Computed values

When a free-standing (001) film of 6 cation layers cut from monoclinic (P21/c) ZrO2 (with 1 HF taken up on each face per 27 Å² cell) is calculated with r²SCAN+rVV10 (remark: not checked against measurements), the effective coordination number (ECoN) of cation layer 1, counted from the surface (average of the two surfaces) is 6.1, the effective coordination number (ECoN) of cation layer 2, counted from the surface (average of the two surfaces) is 6.6 and the effective coordination number (ECoN) of cation layer 3, counted from the surface (average of the two surfaces) is 6.7. We ran r²SCAN+rVV10 on a free-standing (101) film of 6 cation layers cut from polar orthorhombic (Pca21) Hf0.5Zr0.5O2 (polar axis c, Hf and Zr in alternate planes, 1×2 cell, with 1 × (O²⁻ added on the positive face and O²⁻ taken off on the negative face) per 74 Å² cell) (remark: not checked against measurements) and found that its layer-resolved ECoN, cation layer 1 from the positive (P+) polar surface is 4.9, its layer-resolved ECoN, cation layer 2 from the positive (P+) polar surface is 6.2, its layer-resolved ECoN, cation layer 3 from the positive (P+) polar surface is 6.7, its layer-resolved ECoN, cation layer 4 from the positive (P+) polar surface is 6.7, its layer-resolved ECoN, cation layer 5 from the positive (P+) polar surface is 6.3 and its layer-resolved ECoN, cation layer 6 from the positive (P+) polar surface is 4.9. When a free-standing (101)-oriented film of polar orthorhombic HfO2 (Pmn21, 6 cation layers thick) (indices referred to a 3.4 × 5.1 × 3.8 Å cell, clean surfaces, faces labeled by the as-cut polarization) is calculated with r²SCAN+rVV10 (remark: not checked against measurements; the film left that phase as it relaxed, and what it became depends on the search), the layer-resolved ECoN, cation layer 1 from the positive (P+) polar surface is 4.9, the layer-resolved ECoN, cation layer 2 from the positive (P+) polar surface is 6.3, the layer-resolved ECoN, cation layer 3 from the positive (P+) polar surface is 6.6, the layer-resolved ECoN, cation layer 4 from the positive (P+) polar surface is 6.6, the layer-resolved ECoN, cation layer 5 from the positive (P+) polar surface is 6.3 and the layer-resolved ECoN, cation layer 6 from the positive (P+) polar surface is 4.9.